Computed values

| crystal | symmetry | system | theory | remark | highest phonon wavenumber at q = 0 (without LO–TO splitting) [cm^-1] |
|---|---|---|---|---|---|
| alpha-SnS | Pnma | -2% uniaxial strain along [001] | r²SCAN | without LO-TO splitting | 294 |
| ordered Ba0.5Sr0.25Ca0.25Se | P2/m, No. 10 | - | GGA-PBEsol | without LO-TO splitting | 185 |